First-principles data

1. rhombohedral Ti3ZrTe8 [R-3m, rhombohedral], -1.5% [1-100] uniaxial strain: LDA density of states within about 0.4 eV of the Fermi level 0.500 states/eV per atom, energy relative to the unstrained cell 1.565 meV/atom, uniaxial stress, positive in tension -1.155 GPa
2. tetragonal Ga6PtNiCo4 [I4/mmm, tetragonal]: PBEsol density of states within about 0.4 eV of the Fermi level 0.443 states/eV per atom
3. monoclinic AuAgCa2P2 [C2/m, monoclinic]: LDA density of states within about 0.4 eV of the Fermi level 0.203 states/eV per atom, energy of mixing from CaAuP and CaAgP in the P63/mmc structure 3.058 meV/atom
4. Hf5TiS6 [P-62m], -1% biaxial strain in the (0001) plane: r²SCAN+SOC density of states within about 0.4 eV of the Fermi level 0.133 states/eV per atom, energy relative to the unstrained cell 2.980 meV/atom, mean in-plane stress, positive in tension -2.855 GPa
5. orthorhombic In2CoY [Cmcm, orthorhombic]: optB88-vdW density of states within about 0.4 eV of the Fermi level 0.834 states/eV per atom
6. trigonal Ta3Ti3C2N4 [P3m1, trigonal], keeping the Ti3V3C2N4 lattice: optPBE-vdW density of states within about 0.4 eV of the Fermi level 0.343 states/eV per atom
7. CsCl-type RhMn: LAK (remark: not the ground state) density of states within about 0.4 eV of the Fermi level 0.886 states/eV per atom, largest spin moment on one atom 3.971 μB [experiment: RhMn (tetragonal CuAu (L1_0) type, P4/mmm): ordered moment = 2.3 μB (for Mn, 77 K, neutron diffraction)]
8. tetragonal FeMnYGe2 [I-4m2, tetragonal]: LDA density of states within about 0.4 eV of the Fermi level 0.773 states/eV per atom, spin polarisation near the Fermi level -17.62 %
9. monoclinic MoV5 [P2/m, monoclinic]: N12 density of states within about 0.4 eV of the Fermi level 1.424 states/eV per atom
10. tetragonal InAuAgY3 [I4/mmm, tetragonal]: optB86b-vdW density of states within about 0.4 eV of the Fermi level 0.784 states/eV per atom
11. monoclinic Pb2CuAs3 [Cc, monoclinic], (010) plane strained biaxially by +3%: r2SCAN density of states within about 0.4 eV of the Fermi level 0.257 states/eV per atom, mean in-plane stress, positive in tension 2.604 GPa
12. orthorhombic InZn2Ni6Sc3 [Immm, orthorhombic]: HISS density of states within about 0.4 eV of the Fermi level 0.459 states/eV per atom, energy of mixing from ScNi2In and ScNi2Zn in the Fm-3m structure 8.986 meV/atom